{"compound": "C on Si's site with added H near the interface of nitrided SiO2 on the polar faces of 4H-SiC", "system": "5.8 Å into 4H-SiC from interface 1, Si face (0001) of 4H-SiC against nitrided SiO2", "method": "r2SCAN", "remark": "one site in one model; not checked against measurements", "binding energy (positive if bound) relative to a free H atom (charge +1 before and after) [eV]": 3.55, "binding energy (positive if bound) relative to a free H atom (charge 0 before and after) [eV]": 2.19, "binding energy (positive if bound) relative to a free H atom (charge -1 before and after) [eV]": 2.81, "binding energy (positive if bound) relative to a free H atom (Fermi level at the VBM of 4H-SiC) [eV]": 3.27, "binding energy (positive if bound) relative to a free H atom (Fermi level at mid-gap of 4H-SiC) [eV]": 2.19, "binding energy (positive if bound) relative to a free H atom (Fermi level at the CBM of 4H-SiC) [eV]": 2.46}
{"compound": "V_O+H near the interface of the HfO2/SiO2/Si(001) stack (model 2)", "system": "d = 1.0 Å from interface 1 (upper Si(001)/a-SiO2 interface) into amorphous SiO2", "method": "HISS", "remark": "one site in one model; not checked against measurements", "binding energy (positive if bound) relative to a free H atom (charge +1 before and after) [eV]": 4.57, "binding energy (positive if bound) relative to a free H atom (charge 0 before and after) [eV]": 2.29, "binding energy (positive if bound) relative to a free H atom (Fermi level at the VBM of Si) [eV]": 2.82, "binding energy (positive if bound) relative to a free H atom (Fermi level at mid-gap of Si) [eV]": 2.29, "binding energy (positive if bound) relative to a free H atom (Fermi level at the CBM of Si) [eV]": 2.29}
{"compound": "an O vacancy with added H near the interface of HfO2 on GaN(0001)", "system": "0.8 Å into the amorphous HfO2 from interface 1, the Ga face, (0001), of GaN against HfO2", "method": "HISS", "remark": "one site in one model; includes a wider rearrangement of the stack; a lower structure may be missing; the passivant doesn't stay bonded at the defect; not checked against measurements", "binding energy (positive if bound) relative to a free H atom (charge +2 before and after) [eV]": 2.54, "binding energy (positive if bound) relative to a free H atom (Fermi level at the VBM of GaN) [eV]": 4.91}
{"compound": "•N≡Si2Ga dangling bond with an added H, near the interface of Si3N4 on polar-face GaN", "system": "interface 1 between GaN (Ga face, (0001)) and amorphous Si3N4, 1.1 Å into the Si3N4", "method": "HSE06", "remark": "one site in one model; a lower structure may be missing; not checked against measurements", "binding energy (positive if bound) relative to a free H atom (Fermi level at mid-gap of GaN) [eV]": 4.13, "binding energy (positive if bound) relative to a free H atom (Fermi level at the CBM of GaN) [eV]": 2.53}